DFT results

Crystal & Symmetry & Method & Result \\
\hline
MgCN$_{2}$ & Pnma & r2SCAN + SOC & valence spin splitting 0.00 meV; valence spin splitting coefficient α 0.00 eV Å; conduction spin splitting 0.00 meV; conduction spin splitting coefficient α 0.00 eV Å \\
trigonal AgGaMo₂O₈ & P3̄m1 & r2SCAN + SOC & valence spin splitting 0.00 meV; valence spin splitting coefficient α 0.00 eV Å; conduction spin splitting 0.00 meV; conduction spin splitting coefficient α 0.00 eV Å \\
Li$_{4}$Ra$_{3}$As$_{4}$ & Immm & r2SCAN + SOC & valence spin splitting 0.00 meV; valence spin splitting coefficient α 0.00 eV Å; conduction spin splitting 0.00 meV; conduction spin splitting coefficient α 0.00 eV Å \\
Ag$_{8}$Se$_{2}$S & Cm & r2SCAN + SOC & valence spin splitting 34 meV; conduction spin splitting 13 meV \\
KAgTe & P6$_{3}$/mmc & r2SCAN + SOC & valence spin splitting 0.00 meV; valence spin splitting coefficient α 0.00 eV Å; conduction spin splitting 0.00 meV; conduction spin splitting coefficient α 0.00 eV Å \\
Na2SrAl4Si4O16 & Iba2 & r2SCAN + SOC & valence spin splitting 0.00 meV; conduction spin splitting 0.00 meV \\
RbKSiSe$_{3}$ & C2/m & r2SCAN + SOC & valence spin splitting 0.00 meV; valence spin splitting coefficient α 0.00 eV Å; conduction spin splitting 0.00 meV; conduction spin splitting coefficient α 0.00 eV Å \\
Cu2HgS & I-42d & r2SCAN + SOC & valence spin splitting 18 meV; conduction spin splitting 33 meV \\
La$_{2}$B$_{2}$C$_{3}$ & C2/m & r2SCAN + SOC & valence spin splitting 0.00 meV; valence spin splitting coefficient α 0.00 eV Å; conduction spin splitting 0.00 meV; conduction spin splitting coefficient α 0.00 eV Å \\
YB$_{3}$O$_{6}$ & Ibam & r2SCAN + SOC & valence spin splitting 0.00 meV; valence spin splitting coefficient α 0.00 eV Å; conduction spin splitting 0.00 meV; conduction spin splitting coefficient α 0.00 eV Å \\
C$_{9}$H$_{13}$NO$_{5}$ & P$\bar{1}$ & r2SCAN + SOC & valence spin splitting 0.00 meV; valence spin splitting coefficient α 0.00 eV Å; conduction spin splitting 0.00 meV; conduction spin splitting coefficient α 0.00 eV Å \\
RaSbO$_{2}$At & Cmcm & r2SCAN + SOC & valence spin splitting 0.00 meV; valence spin splitting coefficient α 0.00 eV Å; conduction spin splitting 0.00 meV; conduction spin splitting coefficient α 0.00 eV Å \\
KPb$_{2}$LaSe$_{4}$ & P2/m & r2SCAN + SOC & valence spin splitting 0.00 meV; valence spin splitting coefficient α 0.00 eV Å; conduction spin splitting 0.00 meV; conduction spin splitting coefficient α 0.00 eV Å \\
SrY$_{2}$F$_{8}$ & C2 & r2SCAN + SOC & valence spin splitting 1 meV; conduction spin splitting 0.00 meV \\
MgTaOsAl & F$\bar{4}$3m & r2SCAN + SOC & valence spin splitting 0.00 meV; valence spin splitting coefficient α 0.14 eV Å; conduction spin splitting 8 meV; conduction spin splitting coefficient α 0.29 eV Å \\
BaSr2OsO6(O2) & P2/m & r2SCAN + SOC & valence spin splitting 0.00 meV; valence spin splitting coefficient α 0.00 eV Å; conduction spin splitting 0.00 meV; conduction spin splitting coefficient α 0.00 eV Å \\